Ba4Au2O7 (space group P2_1/c); strained cells' levels (r2SCAN, without spin-orbit coupling); deformation potential E_def of the valence band 0.6 eV
ordered In0.5Ga1.5O3 (space group Cm); DFT-HSE06; total magnetic moment per atom 0.00 Bohr magnetons per atom
CuCd2AlTe4 (space group I-42m); r2SCAN+rVV10; formation enthalpy -0.44 eV atom⁻¹
Zr6N5 (space group C2/m); r2SCAN, from the optical spectrum; plasma frequency of the conduction electrons 3.89 eV
LaMoO4 (space group P2_1/c), temperature: 300, grain: 20; Boltzmann equation in the hybrid HSE06; HSE06-BTE ⟨κl⟩ at 300 K 2.08 W m-1 K-1; HSE06 Boltzmann-transport lattice thermal conductivity κl along the poorest-conducting direction at 300 K 1.89 W m-1 K-1; highest-to-lowest directional ratio of lattice thermal conductivity κl at 300 K obtained by solving the BTE with HSE06 1.28; mode-averaged relative phonon linewidth ⟨Γ/ω⟩ (HSE06 + BTE, 300 K) 3.22 %; wave-like tunneling fraction of κL at 300 K from the Boltzmann transport equation with HSE06 21.54 %; HSE06 mean lattice thermal conductivity κ_lat at 300 K including boundary scattering in 20 nm grains 1.55 W m-1 K-1
Zn3MnFe8O16 (space group P-4m2); r2SCAN+U, with HSE06's ε∞; highest zone-centre vibrational frequency including the LO shift 657 cm-1
Zn4TlP3 (space group R-3m); r2SCAN+rVV10; volume per atom 19.7 Å³/atom
CrZrTe4 (space group P2/m); phonons alone in PBEsol, with the spins held in order, at 300 K; phonon-limited electron mean free path at 300 K 10.7 nm; phonon contribution to the electrical resistivity at 300 K 45.22 μΩ·cm
Cu2CdSnTe3Se (space group Cm), (001) slab; DFT-r2SCAN (remark: may be polar); surface formation energy 0.57 J m-2
ZnGeAsP (space group I2_12_12_1); ensemble Monte Carlo (on r2SCAN's valleys corrected by HSE06); drop in electron drift velocity from its peak to its value at twice the peak field 8 %; maximum electron drift velocity 0.69 10⁷ cm/s; electric field to reach 90% of the maximum electron drift velocity 39 kV/cm; μe along the field (Monte Carlo) 410 cm² V⁻¹ s⁻¹; ensemble-averaged electron energy at a field strength of 100 kV/cm 0.188 eV; average electron transit velocity for the first 50 nm traveled in a 100 kV/cm field 0.82 10⁷ cm/s
Hf4GaC2N (space group R-3m), spin-paired calculation; DFT-r2SCAN; crystal density 12.19 g/cm3; electronic DOS g(EF) 0.221 per eV per atom
Zn2SiO5 (space group Imm2); ensemble Monte Carlo (on r2SCAN's valleys corrected by HSE06) (remark: still rising where the simulation ends); maximum electron drift velocity 1.79 10⁷ cm/s
niobium indium carbide MAX phase (space group P6_3/mmc); linear response in r2SCAN; r2SCAN electron-phonon coupling strength 0.39
CaCu5 (space group P6/mmm); DFT-r2SCAN; highest Γ-point phonon frequency without LO–TO splitting 263 cm-1; minimum optical vibrational frequency 102 cm-1; in-phase vibration frequency of Ca and its periodic replicas 165.6 cm-1
ε-tantalum nitride (space group P-62m); DFT-r2SCAN; total magnetic moment per atom 0.00 Bohr magnetons per atom
B2 LuZn; DFT-r2SCAN; elastic shear modulus 45 GPa; elastic modulus 113 GPa